DFT results

With DFT-PBE, we obtain for the (110) surface plane of zinc-blende cadmium(II) oxide (5.5 Å thick film) a theoretical smallest direct gap of 0.823 eV. Measurements on bulk CdO (rock salt, Fm-3m) find a smallest direct gap of 2.3 eV.
With PW91, we obtain for a substitutional Mg impurity at the Zn site in ordered Cd0.5Zn0.5S (space group P3m1, No. 156) (1/9 substitution) a theoretical widest gap near the Fermi level of 1.567 eV and a theoretical gap between filled and empty levels of 1.567 eV.